ScTe2 [P-3m1] was studied in r²SCAN+rVV10, where its formation enthalpy equals -1.04 eV per atom.